Task: estimate the PBEsol result for In-site Hg (Hg_In) in delafossite copper indium oxide (space group R3̄m, no. 166) (1 in 7).
Answer: total spin magnetic moment of the cell 1 μ_B and largest single-site spin moment (m_max) 0.100 μ_B

Task: estimate the HSE03 result for Sb-site Sn (Sn_Sb) in half-Heusler lithium zinc antimonide (1 in 8) (remark: doubtful).
Answer: total spin magnetic moment of the cell 0.250 μ_B and largest single-site spin moment (m_max) 0.051 μ_B

Q: What does PBEsol give for Sn-site Sb (Sb_Sn) (8-fold site) in Co₃Sn₂S₂ (space group R3̄m, no. 166) (25% Sb)?
A: The total spin magnetic moment of the cell is 2.966 μ_B and the largest single-site spin moment (m_max) is 0.565 μ_B.

Task: estimate the PBEsol result for In-site Pb (Pb_In) in InGaAl₂O₆ (space group Cm, no. 8) (1 in 4).
Answer: total spin magnetic moment of the cell 0.926 μ_B and largest single-site spin moment (m_max) 0.123 μ_B

Q: What does r2SCAN give for S-site I (I_S) in sulvanite-type copper tantalum sulfide (1 in 16)?
A: The total spin magnetic moment of the cell is 1 μ_B and the largest single-site spin moment (m_max) is 0.427 μ_B.

Q: What does LDA give for Na-site Mg (Mg_Na) (site 1 of 3) in Na₅ReO₆ (space group C2/m, no. 12) (20% Mg) (remark: doubtful: a missing or small moment may come from starting with too little spin, or none)?
A: The total spin magnetic moment of the cell is 0.000 μ_B and the largest single-site spin moment (m_max) is 0.000 μ_B.

Q: What does PBEsol give for a neutral B vacancy in B2PAs (space group P-4m2) (32-atom cell) (remark: doubtful: the moment doesn't fit the electron count, so bands are partly filled on this k-mesh)?
A: The total spin magnetic moment of the cell is 1.138 μ_B and the largest single-site spin moment (m_max) is 0.096 μ_B.

Q: What does PBE give for O-site N (N_O) (site 3 of 3) in Ba₃Ti₂O₇ (space group Fmm2, no. 42) (1 in 14)?
A: The total spin magnetic moment of the cell is 1 μ_B and the largest single-site spin moment (m_max) is 0.283 μ_B.

Q: What does r2SCAN+rVV10 give for neutral antisite Cu on the Ta sublattice (Cu_Ta) in sulvanite-type copper tantalum selenide (space group P4̄3m, no. 215) (32-atom cell)?
A: The total spin magnetic moment of the cell is 2 μ_B and the largest single-site spin moment (m_max) is 0.253 μ_B.

Q: What does r2SCAN give for Se-site Cl (Cl_Se) in ZnAlInSe₄ (space group I4̄, no. 82) (1 in 20)?
A: The total spin magnetic moment of the cell is 1 μ_B and the largest single-site spin moment (m_max) is 0.200 μ_B.

Task: estimate the PBE result for P substituting for Si (site 5 of 5) in SnSi5C6 (space group P3m1) (1 in 15) (remark: doubtful).
Answer: total spin magnetic moment of the cell 0.250 μ_B and largest single-site spin moment (m_max) 0.011 μ_B

Q: What does PBEsol give for a neutral Li monovacancy (V_Li) (next to 6 Cl) in Li₄Cl₃Br (space group R3̄m, no. 166) (32-atom cell) (remark: doubtful: the moment doesn't fit the electron count, so bands are partly filled on this k-mesh)?
A: The total spin magnetic moment of the cell is 0.576 μ_B and the largest single-site spin moment (m_max) is 0.109 μ_B.

Q: What does PBEsol give for a neutral Ga monovacancy (V_Ga) (site 1 of 4) in InGa₂N₃ (space group Cm, no. 8) (24-atom cell)?
A: The total spin magnetic moment of the cell is 2.959 μ_B and the largest single-site spin moment (m_max) is 0.542 μ_B.

Task: estimate the rSCAN result for a neutral Br interstitial (Brᵢ) in vacancy-ordered double perovskite rubidium hexabromoplatinate(IV) (space group Fm3̄m, no. 225) (36-atom cell) (remark: doubtful: the moment doesn't fit the electron count, so bands are partly filled on this k-mesh).
Answer: total spin magnetic moment of the cell 0.859 μ_B and largest single-site spin moment (m_max) 0.210 μ_B

Q: What does LDA give for N-site C (C_N) (site 2 of 4) in Sc₂AlN₃ (space group P2/m, no. 10) (16.7% C) (remark: doubtful)?
A: The total spin magnetic moment of the cell is 0.000 μ_B and the largest single-site spin moment (m_max) is 0.000 μ_B.

Q: What does optB88-vdW give for O-site Cl (Cl_O) (site 4 of 4) in Ba₂SrHf₃O₉ (space group Cmmm, no. 65) (1 in 18) (remark: doubtful)?
A: The total spin magnetic moment of the cell is 0.001 μ_B and the largest single-site spin moment (m_max) is 0.000 μ_B.

Q: What does PBE give for Ti-site Sb (Sb_Ti) (site 3 of 3) in HfTi₃O₈ (space group Cm, no. 8) (16.7% Sb)?
A: The total spin magnetic moment of the cell is 0.951 μ_B and the largest single-site spin moment (m_max) is 0.267 μ_B.

Q: What does r2SCAN give for O-site P (P_O) in ferroelectric sodium nitrite (1 in 16)?
A: The total spin magnetic moment of the cell is 1 μ_B and the largest single-site spin moment (m_max) is 0.233 μ_B.

Q: What does r2SCAN+rVV10 give for a neutral F interstitial in ZnCdGaAl3O8 (space group R3m) (28-atom cell)?
A: The total spin magnetic moment of the cell is 1 μ_B and the largest single-site spin moment (m_max) is 0.595 μ_B.

Task: estimate the LAK result for a neutral N vacancy (site 6 of 16) in Si2GeN4 (space group P1) (28-atom cell).
Answer: total spin magnetic moment of the cell 1 μ_B and largest single-site spin moment (m_max) 0.252 μ_B

Task: estimate the PBE result for a neutral In vacancy in Sc2InN3 (space group C2/m) (36-atom cell) (remark: doubtful).
Answer: total spin magnetic moment of the cell 0.400 μ_B and largest single-site spin moment (m_max) 0.098 μ_B

Task: estimate the optB88-vdW result for S-site P (P_S) (next to 3 Sn) in HfSn₃S₈ (space group R3̄m, no. 166) (1 in 32).
Answer: total spin magnetic moment of the cell 1 μ_B and largest single-site spin moment (m_max) 0.508 μ_B

Task: estimate the PBE result for Si-site Al (Al_Si) (site 2 of 4) in SiO₂ (silicon(IV) oxide) (space group P1, no. 1) (1 in 8).
Answer: total spin magnetic moment of the cell 1 μ_B and largest single-site spin moment (m_max) 0.207 μ_B

Q: What does PBEsol give for Al-site Si (Si_Al) (4-fold site) in Al₂NP (space group P3m1, no. 156) (under -2% of biaxial strain in the (0001) plane (on the ordered crystal's own axes), 1 in 18) (remark: doubtful)?
A: The total spin magnetic moment of the cell is 0.456 μ_B and the largest single-site spin moment (m_max) is 0.012 μ_B.